Calculated properties

HSE predicts that HgSc(CO3)2 (P-1, No. 2) has a calculated band-gap energy of 3.72 eV.
HSE predicts that LiPaU2S4 (P2/m) has a calculated band-gap energy of 0.00 eV.
HSE gives CsBa2CoO4 (Cmcm, No. 63) a calculated band-gap energy of 2.93 eV.
r²SCAN+rVV10 predicts that Sn5AsTe4 (I4/mmm, No. 139) has a calculated band-gap energy of 0.00 eV.
HSE gives CsNaZnH4 (P21/m, No. 11) a calculated band-gap energy of 5.02 eV.
HSE gives Cs2SnTe4 (Pnma, No. 62) a calculated band-gap energy of 1.20 eV.
HSE gives Sr2ScGaSe5 (Cmc21, No. 36) a calculated band-gap energy of 2.23 eV.
HSE predicts that PtGeSe (P213, No. 198) has a calculated band-gap energy of 1.10 eV.